First-principles data

With DFT-PBEsol, we obtain for the neutral carbon vacancy (next to 1 Si and 3 Ti) in C2 Si1 Ti1 (space group P3m1) (36-atom simulation cell) (remark: doubtful) a total magnetization of the cell of 0.414 Bohr magnetons and a largest single-site spin moment (m$_{max}$) of 0.065 Bohr magnetons. With DFT-HSE06, we obtain for Mg substituting for Ga in zinc-blende GaP (space group F-43m) (25% Mg) (remark: doubtful) a total magnetization of the cell of 0.111 Bohr magnetons and a largest single-site spin moment (m$_{max}$) of 0.014 Bohr magnetons. With DFT-HSE06, we obtain for silicon replacing gallium (site 2 of 2) in Al1 Ga2 P3 (space group P3m1) (12.5% Si substitution) (remark: doubtful) a total magnetization of the cell of 0.500 Bohr magnetons and a largest single-site spin moment (m$_{max}$) of 0.011 Bohr magnetons. Calculations on cadmium replacing copper in Ba2 Cl1 Cu1 O2 (space group R$\bar{3}$m) (substitution level 1/4) with DFT-PBE yield a total magnetization of the cell of 0.999 Bohr magnetons and a largest single-site spin moment (m$_{max}$) of 0.304 Bohr magnetons.